{"formula": "ordered GeS0.2Te0.8", "sg": "#8", "case": "biaxial ε∥ = +2.4%, (001) plane", "xc": "r2SCAN meta-GGA", "mean electron mass [electron masses]": 0.25}
{"formula": "ordered In0.5Al0.5BN2", "sg": "#6", "case": "biaxial ε∥ = +3%, (010) plane", "xc": "DFT (PBE)", "mean electron mass [electron masses]": 0.22}
{"formula": "GeSe", "case": "isolated sheet, uniaxially strained by +0.75% along a shortest lattice vector", "xc": "DFT (PBEsol)", "mean electron mass [electron masses]": 0.20}
{"formula": "ZrSiC2", "sg": "#186", "xc": "DFT (PBE)", "mean electron mass [electron masses]": 0.48}
{"formula": "Zn2Na2CSe", "sg": "#99", "case": "+1.5% uniaxial strain parallel to [110]", "xc": "DFT (PBEsol)", "mean electron mass [electron masses]": 0.11}
{"formula": "SrCaC2O6", "sg": "Pmc21", "case": "+1.5% biaxial strain in the (001) plane", "xc": "DFT (PBE)", "mean electron mass [electron masses]": 1.22}
{"formula": "ordered Sr0.5Ca0.5H2", "sg": "#31", "xc": "DFT (PBEsol)", "mean electron mass [electron masses]": 0.89}
{"formula": "WSi2O6", "sg": "#21", "xc": "DFT (PBEsol)", "mean electron mass [electron masses]": 1.26}
{"formula": "AlBN2", "sg": "P-4m2", "case": "+2% biaxial strain in the (100) plane", "xc": "r2SCAN meta-GGA", "mean electron mass [electron masses]": 0.40}
{"formula": "h-BN", "sg": "P63/mmc", "case": "at 4.5 GPa", "xc": "DFT-LDA", "mean electron mass [electron masses]": 0.38}
{"formula": "tetragonal Cu2S", "case": "+1% uniaxial strain parallel to [110]", "xc": "DFT-LDA", "mean electron mass [electron masses]": 0.25}
{"formula": "SbTaCl8", "sg": "#65", "case": "at 2 GPa", "xc": "optB88-vdW", "mean electron mass [electron masses]": 0.54}
{"formula": "PbLi8O6", "sg": "#148", "case": "uniaxial strain ∥ [0001]: +1.6%, transverse dimensions constant", "xc": "r2SCAN meta-GGA", "mean electron mass [electron masses]": 0.68}
{"formula": "Ge2SnTiO6", "sg": "P4/mmm", "xc": "MS2", "mean electron mass [electron masses]": 0.29}
{"formula": "Bi2Te3", "sg": "#166", "case": "biaxial ε∥ = -2%, (0001) plane", "xc": "PBE+D3(BJ)", "mean electron mass [electron masses]": 0.09, "experiment": "unstrained Bi2Te3 (tetradymite, R-3m): electron mass 0.58 m_e (density-of-states)"}
{"formula": "InBAlN3", "sg": "#8", "xc": "DFT (PBE)", "mean electron mass [electron masses]": 0.27}
{"formula": "ordered LiTa0.5Nb0.5O3", "sg": "#148", "case": "+0.8% uniaxial strain parallel to [1-100]", "xc": "DFT (PBE)", "remark": "doubtful", "mean electron mass [electron masses]": 0.62}
{"formula": "CdPbSSe", "sg": "#160", "case": "biaxial ε∥ = +1.5%, (0001) plane", "xc": "r2SCAN+rVV10", "mean electron mass [electron masses]": 0.24}
{"formula": "MnO2", "sg": "#102", "case": "at 12 GPa", "xc": "DFT (PBE)", "mean electron mass [electron masses]": 1.35}
{"formula": "CuYOS", "sg": "#187", "xc": "DFT (PBEsol)", "remark": "doubtful", "mean electron mass [electron masses]": 0.89}
{"formula": "K4SnS4", "sg": "P-43m", "xc": "DFT-LDA", "mean electron mass [electron masses]": 0.42}
{"formula": "cubic AlLaO3", "sg": "#221", "case": "(001) plane strained biaxially by +1.6%, remaining dimensions unchanged", "xc": "DFT-LDA", "mean electron mass [electron masses]": 0.51}
{"formula": "ordered Ge0.25Si0.75O2", "sg": "#12", "xc": "GLLB-SC", "mean electron mass [electron masses]": 0.50}
{"formula": "PbCu2GeS4", "sg": "#82", "case": "(001) plane strained biaxially by +2.4%, remaining dimensions unchanged", "xc": "WC", "remark": "doubtful", "mean electron mass [electron masses]": 0.47}